Compound  Symmetry  Method  Remark  Energy of formation [eV/atom]
Ba₂ZrTiSe₆  No. 164  DFT-PBE  doubtful: it includes the strain energy of another functional's geometry  -1.54
Zn₆SeTe₅  No. 156  MACE-MPA-0 (machine-learned potential)  -  -0.52
PtInSn  No. 59  DFT-PBEsol  -  -0.50
Mn₂Ni₄HgSi  No. 166  SevenNet-l3i5 (machine-learned potential)  -  -0.16
CaMn₄Pd  No. 36  DFT-PBE  -  0.27
GaAl7  P4/mmm  PET-OMAD-S (machine-learned potential)  -  0.01
NiIn3  P63/mmc  DFT-PBE  doubtful: it includes the strain energy of another functional's geometry  0.19
HfZr₃O₈  No. 111  MACE-MPA-0 (machine-learned potential)  -  -3.54
GeTiO₄  No. 216  DFT-PBE  -  -2.27
BiPSe₄  No. 63  SCAN  doubtful: it includes the strain energy of another functional's geometry  -0.07
MgZnW₂O₈  No. 3  DFT-PBEsol  doubtful: it includes the strain energy of another functional's geometry  -2.23
Fe₂CoNi₂  No. 166  DFT-PBEsol  -  0.03
In₃GaP₃Sb  No. 6  DFT-PBE  doubtful: it includes the strain energy of another functional's geometry  -0.18
SnGeSSe3  P3m1  r2SCAN+D3(BJ)  -  -0.32
Pb₃In₂O₅F₂  No. 139  DFT (r2SCAN)  -  -1.70
LiNi₃Cu₃Ga  No. 38  AM05  -  -0.11